Calculated properties

PbHfO3 (space group Pbam), neutral O vacancy, O-rich; r²SCAN; formation enthalpy: 5.33 eV
ordered SrTe0.4S0.6 (space group R-3m, rhombohedral); r2SCAN+rVV10; energy relative to competing phases: 40 meV per atom